Calculations on LiNbB₄ in P6/mmm, no. 191 with r2SCAN meta-GGA yield a bulk modulus of 152 GPa.
Calculations on PdBi₃ in Im3̄, no. 204 with r2SCAN+rVV10 yield a bulk modulus of 69 GPa.
Calculations on AgPb₂Mg₂V₃O₁₂ in I4₁/acd, no. 142 with r2SCAN+U yield a bulk modulus of 103 GPa.
Calculations on Ba₂Sr₄PbFe₄O₁₀Cl₆ in P4/mmm, no. 123 with r2SCAN+U yield a bulk modulus of 51 GPa.